DFT results

When Sc2GeSiO7 in Cm is calculated with PBE, the formation energy from the elements is -2.83 eV per atom.
When TiZrC2 in #186 is calculated with PET-OMat-S (machine-learned potential), the formation energy from the elements is -0.36 eV per atom.